Calculated properties

thallium gallium oxide TlGaO2 [Ima2], (010) slab, 8.0-Å-thick slab; MACE-MPA-0 (machine-learned potential); specific surface energy: 0.59 J/m²